First-principles data

Formula; Space group; Case; Functional; Remark; Result
Nb3N2; Immm; -; r2SCAN+rVV10; -; bulk elastic modulus 282 GPa
titanium nitride (100)/dinickel silicide (001); -; -; r2SCAN+rVV10; -; "work of separation W_sep 2.26 J/m2; closest atomic contact across the interface 1.86 Å; contact potential Vc -1.85 eV"
V3Cr; Fm-3m; ISPIN = 1; r²SCAN; -; heat of formation 0.04 eV/atom
Pm-3m RuAl(100) on P4/nmm ThOS(001); -; -; r2SCAN+rVV10; this method failed a lab check: work of separation; work of separation W_sep 2.58 J/m2
titanium dioxide (112) (I4_1/amd)/Bi2Al4O9(010) interface; -; -; r2SCAN+rVV10 with HSE06 band edges; -; "barrier height for holes going from TiO2 to Bi2Al4O9 -1.37 eV; barrier height for electrons going from Bi2Al4O9 to TiO2 -1.64 eV"
tantalum diarsenide (10-1)/hexagonal copper(I) iodide (10-10); -; -; r2SCAN+rVV10; this method failed a lab check: work of separation; work of separation W_sep 0.625 J/m2
Fm-3m PbF2(111) on P4/mmm K2PdCl4(100); -; -; r2SCAN+rVV10 with HSE06 band edges; -; "barrier height for holes going from PbF2 to K2PdCl4 -1.38 eV; barrier height for electrons going from K2PdCl4 to PbF2 1.00 eV"
Cu2Mg11S12; P-3m1; -; r²SCAN; -; "shear modulus of elasticity 47 GPa; Young's modulus (Y) 117 GPa"
Fm-3m LiCl(100) on I-42m NiSi3P4(102); -; -; r2SCAN+rVV10; -; "work of separation W_sep 0.200 J/m2; closest atomic contact across the interface 2.90 Å; interface dipole Δ -0.0956 eV"
tin dioxide (100)/Ga2AsP(100) [zincblende (110)] interface, lattice match 2; -; -; r2SCAN+rVV10 with HSE06 band edges; -; "barrier height for holes going from SnO2 to Ga2AsP -3.25 eV; barrier height for electrons going from Ga2AsP to SnO2 -2.16 eV"
bcc tungsten(110)/boron phosphide (110); -; -; r2SCAN+rVV10; this method failed a lab check: work of separation; work of separation W_sep 3.89 J/m2
Mn4Fe3B4; P-4m2; -; r²SCAN; -; "shear modulus of elasticity 136 GPa; Young's modulus (Y) 334 GPa"